First-principles data

Task: estimate the r2SCAN result for Ta7 W1 [C2/m].
Answer: ⟨d_NN⟩ (W site, 8-fold coordination) 2.810 angstrom